formula  symmetry  case  theory  remark  result  experiment
PdAs2O6  P-31m  (11-20) surface, 9.8 Å film  r2SCAN meta-GGA  -  mean NN distance 1.822 Å; slab thickness between the outermost nuclei 9.081 Å; minimum interatomic distance 1.696 Å  -
monoclinic BaMg2Sb2  C2/c, No. 15  -  GAM  -  calculated maximum bandgap in the neighbourhood of the Fermi energy 0.827 eV; calculated E_gap (HOMO-LUMO) 0.827 eV  -
(11-20) hexagonal RbAlPH surface  P63mc, No. 186  5.9-Å-thick slab  PET-OMat-S (machine-learned potential)  -  surface energy γ 0.45 J/m²  -
hexagonal ZnTe  P6422, No. 181  -  HSE06 hybrid DFT  -  calculated minimum vertical band gap 1.279 eV  ZnTe (cubic, F-43m): band gap 2.26 eV (300 K)
(001) monoclinic MgRuO4 surface  P21/c, No. 14  10.0-Å-thick slab  r2SCAN meta-GGA  -  DOS within ~0.2 eV of E_F 0.775 states/eV per atom  -
FePd5Sb  P4/mmm  neutral Sb vacancy, 28-atom cell  PBEsol+DMFT  -  largest persistent d-electron local moment in the paramagnet 3.025 Bohr magnetons; max. d-shell μ_inst 3.121 Bohr magnetons  -
trigonal GaAl5P5As  P3m1, No. 156  -  HSE06 hybrid DFT  -  calculated maximum bandgap in the neighbourhood of the Fermi energy 1.935 eV; calculated E_gap (HOMO-LUMO) 1.935 eV  -
monoclinic ordered ZnS0.5Se0.5  Pm, No. 6  neutral S monovacancy (site 2 of 4), 32-atom supercell, referenced to the pure elements  DFT-LDA  doubtful: it includes the strain energy of another functional's geometry  defect formation energy 4.36 eV  -